Calculated properties

PET-OMAD-S (machine-learned potential) gives ordered Ta0.375Nb0.625N [Imm2] a bulk modulus of 302 GPa.
optB86b-vdW gives OsRhAl2 [Fm-3m] a bulk modulus of 225 GPa.
MACE-MPA-0 (machine-learned potential) gives Co1 Ni1 Sn2 [P-3m1] a bulk modulus of 113 GPa.
DFT (PBEsol) predicts that NaCl-type SnS (remark: doubtful) has a bulk modulus of 61 GPa. Measurements on SnS (alpha) find a bulk modulus of 36.6 GPa.